Simulation summary

Ag2RhI6 (R-3)
functional: r2SCAN+D3(BJ)
density: 6.242 g/cm³
mean distance to the nearest neighbour: 2.746 Å
lattice constant a: 7.204 Å
lattice constant c: 19.18 Å
mean distance from Ag to its 6 nearest neighbours: 2.975 Å

tetragonal Al6Fe3MnPt2 (I4mm, no. 107)
functional: GGA-PBEsol
density: 8.604 g/cm³
mean distance to the nearest neighbour: 2.486 Å
lattice constant a: 4.155 Å
lattice constant c: 17.32 Å
mean distance from Fe to its 14 nearest neighbours: 2.663 Å
mean distance from Mn to its 14 nearest neighbours: 2.670 Å

monoclinic Fe5Mn2Ni5 (C2/m, no. 12)
functional: GGA-PBEsol
remark: doubtful
density: 8.876 g/cm³
mean distance to the nearest neighbour: 2.448 Å
lattice constant a: 10.42 Å
lattice constant b: 3.505 Å
lattice constant c: 7.808 Å
β of the conventional cell: 116.4 °

trigonal FeMn (P-3m1, no. 164)
functional: GGA-PBEsol
density: 9.055 g/cm³
mean distance to the nearest neighbour: 2.274 Å
lattice constant a: 3.819 Å
lattice constant c: 4.824 Å
mean distance from Fe to its 11 nearest neighbours: 2.439 Å
mean distance from Mn to its 11 nearest neighbours: 2.438 Å

orthorhombic MnNi3Se2Te2 (Cmm2, no. 35)
functional: GGA-PBEsol
density: 6.713 g/cm³
mean distance to the nearest neighbour: 2.320 Å
lattice constant a: 7.637 Å
lattice constant b: 7.698 Å
lattice constant c: 5.421 Å
mean distance from Se to its 4 nearest neighbours: 2.281 Å

monoclinic CsLaTe2 (C2/m, no. 12)
functional: HSE06
density: 5.020 g/cm³
mean distance to the nearest neighbour: 3.404 Å
mean distance from Te to its 3 nearest neighbours: 3.254 Å

monoclinic Ge4Si2Ti3 (C2, no. 5)
functional: r²SCAN
density: 5.958 g/cm³
mean distance to the nearest neighbour: 2.620 Å
lattice constant a: 4.845 Å
lattice constant b: 8.399 Å
lattice constant c: 6.716 Å
β of the conventional cell: 90.03 °

orthorhombic Hf2MoNbO8 (C222, no. 21)
functional: r²SCAN
density: 6.876 g/cm³
mean distance to the nearest neighbour: 2.013 Å
lattice constant a: 5.620 Å
lattice constant b: 10.30 Å
lattice constant c: 5.622 Å
mean distance from Hf to its 6 nearest neighbours: 2.071 Å

TiMoSe2Te2 (C2/m)
functional: r2SCAN+D3(BJ)
density: 6.492 g/cm³
mean distance to the nearest neighbour: 2.597 Å
lattice constant a: 27.41 Å
lattice constant b: 3.484 Å
lattice constant c: 6.122 Å
β of the conventional cell: 102.9 °

triclinic Ba4Ni7P12Pt (P-1, no. 2)
functional: GGA-PBEsol
density: 5.395 g/cm³
mean distance to the nearest neighbour: 2.335 Å
lattice constant a: 5.433 Å
lattice constant b: 8.176 Å
lattice constant c: 11.23 Å
mean distance from Pt to its 4 nearest neighbours: 2.390 Å

orthorhombic AlC2Ti2V2Zn (Imm2, no. 44)
functional: r²SCAN
density: 5.128 g/cm³
mean distance to the nearest neighbour: 2.212 Å
lattice constant a: 2.976 Å
lattice constant b: 26.64 Å
lattice constant c: 5.129 Å
mean distance from V to its 3 nearest neighbours: 2.021 Å

triclinic As6NPSn4Zn4 (P1, no. 1)
functional: GGA-PBEsol
density: 5.576 g/cm³
mean distance to the nearest neighbour: 2.316 Å
lattice constant a: 6.919 Å
lattice constant b: 6.956 Å
lattice constant c: 8.059 Å
mean distance from P to its 4 nearest neighbours: 2.414 Å

Cu3SbTe3S (Cm)
functional: r²SCAN
density: 5.907 g/cm³
mean distance to the nearest neighbour: 2.416 Å
mean distance from S to its 4 nearest neighbours: 2.337 Å
mean distance from Te to its 4 nearest neighbours: 2.638 Å

triclinic Cl2I2MoO (P1, no. 1)
functional: r2SCAN+rVV10
density: 4.531 g/cm³
mean distance to the nearest neighbour: 2.243 Å
mean distance from Cl to its nearest neighbour: 2.316 Å
mean distance from I to its nearest neighbour: 2.687 Å

hexagonal AlBFe6Ga (P-6, no. 174)
functional: GGA-PBEsol
density: 7.447 g/cm³
mean distance to the nearest neighbour: 2.245 Å
lattice constant a: 6.352 Å
lattice constant c: 2.825 Å
mean distance from Al to its 9 nearest neighbours: 2.467 Å
mean distance from Ga to its 9 nearest neighbours: 2.466 Å

monoclinic Gd2O3 (C2/m, no. 12)
functional: GGA-PBEsol
density: 8.677 g/cm³
mean distance to the nearest neighbour: 2.298 Å
lattice constant a: 6.415 Å
lattice constant b: 3.707 Å
lattice constant c: 5.834 Å
β of the conventional cell: 90.04 °
lab value: Gd2O3 (phase not stated): density 7.41 g/cm³ (theoretical (fully dense))